a-Al₂O₃-coated a-SiO₂, O atom (bonded to 3 Al at 1.78 to 1.80 Å; 2.3 Å from the defect's centre; 2.8 Å into the amorphous Al2O3 from the interface) at an O vacancy (charge +1; spin moment 1 μB; 2.6 Å into the amorphous Al2O3 from the interface) in a stack; PBEsol ΔSCF on HSE06 geometries (remark: atoms' shifts narrowly missed their lab check; one small model of the interface); contribution of final-state screening to the oxygen 1s XPS shift compared with the same atom without the defect -0.22 eV
hydroxylated wurtzite ZnO(0001) (5.6 bridging OH/nm²), surface O atom (bonded to 3 Zn, and to In of the adsorbate; level with the adsorbate-free surface's top heavy atom; one of 2 alike) beside the adsorbed product of the step O-H* + O-InMe2* → (O)2InMe* + CH4 (earlier: InMe3 binds at O-H and loses Me as CH4), coverage 0.92 per nm²; r2SCAN ΔSCF on r2SCAN+rVV10 geometries (remark: its lab check passed, but had no case like this; the slab has an unscreened polarization field; the product may have lower forms); final-state relaxation term in BE(O 1s) − BE(substrate O 1s) -0.14 eV